## orthorhombic cesium lead bromide
vdW-DF3-opt2 results
remark: it relaxed far from the starting structure
calculated energy gap: 2.03 eV